First-principles data

LaRhBi in Pnma was studied in r2SCAN meta-GGA, where its states at the Fermi level per eV per atom of its element (La 5d) equals 0.69, its states at the Fermi level per eV per atom of its element (La 4f) equals 0.12, its states at the Fermi level per eV per atom of its element (Rh 4d) equals 0.94, its states at the Fermi level per eV per atom of its element (Bi 6s) equals 0.045 and its states at the Fermi level per eV per atom of its element (Bi 6p) equals 0.68.
Within r2SCAN meta-GGA, triiron aluminide in Pm$\bar{3}$n is found to have an absorption of a small sphere in water (400 to 700 nm) of 18 μm²/μm³ and an absorption of a small sphere in water (700 to 1350 nm) of 5.0 μm²/μm³.
Ti2FePdSb2 in I-42d was studied in r2SCAN meta-GGA, where its shear modulus equals 61.6 GPa, its Young's modulus equals 155 GPa, its Poisson ratio equals 0.26, its density equals 7.57 g/cm³, its hydrostatic bulk modulus equals 106 GPa and its universal anisotropy index equals 0.02.
Within r2SCAN meta-GGA, SnSc$_7$S$_5$ in Cmcm is found to have a bulk modulus of 97 GPa.
Au$_3$NiY$_4$ in Pmm2 was studied in r2SCAN meta-GGA, where its calculated band gap equals 0.00 eV.
Within r2SCAN meta-GGA, Ti$_3$ScMg$_2$S$_8$ in R$\bar{3}$m is found to have a mean Bader basin volume (Mg) of 6.4 Å³, a mean Bader basin volume (Sc) of 10.0 Å³, a mean Bader basin volume (Ti) of 9.9 Å³ and a mean Bader basin volume (S) of 29.0 Å³.
Ir$_2$RhNi$_2$ in P$\bar{3}$m1 was studied in r2SCAN meta-GGA, where its mean Bader charge (Ni) equals 0.15 e, its mean Bader charge (Rh) equals 0.08 e and its mean Bader charge (Ir) equals -0.19 e.
argyrodite Li$_6$O$_5$PCl was studied in r2SCAN meta-GGA, where its gap slope with pressure equals 99.1 meV/GPa, its calculated gap slope with log volume equals -6.54 eV, its calculated least direct gap slope with log volume equals -6.54 eV and its hydrostatic bulk modulus equals 66.0 GPa.
TiFeCu$_6$Se$_8$ in P$\bar{4}$2m was studied in r2SCAN meta-GGA, where its nearest neighbours (Fe–Se) equals 2.36 Å, its nearest neighbours (Cu–Se) equals 2.39 Å and its nearest neighbours (Ti–Se) equals 2.42 Å.
Within r2SCAN meta-GGA, NbHfN$_2$ in Pbcm is found to have a wavelength (dip in reflectance) of 650 nm and a reflectance (dip in reflectance) of 34 %.
Within r2SCAN meta-GGA, K3RhF6 in C2/m is found to have a volume of 16.7 Å³ per atom.
Within r2SCAN+rVV10, C12H10CuN6O3 in P-1 is found to have an electrons per atom (filled shells, Cu 3d) of 9.3, a band centre from the valence band top (filled shells, Cu 3d) of -2.37 eV, an electrons per atom (filled shells, C 2p) of 2.5, a band centre from the valence band top (filled shells, C 2p) of -5.76 eV, an electrons per atom (filled shells, O 2p) of 4.8 and a band centre from the valence band top (filled shells, O 2p) of -4.28 eV.